First-principles data

Q: What does r2SCAN give for the CuTaO3 (11-1) surface [C2/m]?
A: The surface energy σ is 0.79 J/m2.

Task: estimate the the study of a defect (r2SCAN+rVV10, along one configuration coordinate) result for Ge_Te in ordered Mg0.25Cd0.75Te [Amm2].
Answer: full width at half maximum of the defect emission at 300 K 0.27 eV and HR factor of the defect 15.6

Q: What does HSE06, as a correction to r2SCAN+rVV10 give for the Cu2CdSiSe4 (001) surface [I-42m]?
A: The HSE06 depth of the valence band maximum below the vacuum level is 5.34 eV and the HSE06 electron affinity of the most stable surface is 3.79 eV.

Q: What does r2SCAN+rVV10 give for the monoclinic Sr2CdWO6 (100) surface (remark: perhaps lowered by a distortion)?
A: The surface energy σ is 1.32 J/m2.